Formula	Space group	Case	Functional	Remark	Energy relative to the P3m1 order with 22% unlike pairs [meV/atom]
Mo2STe3	P-6m2	P3m1 configuration, 12% heteroatomic pairs	PET-MAD-S 1.6 (machine-learned potential)	doubtful: it includes the strain energy of another functional's geometry	5.091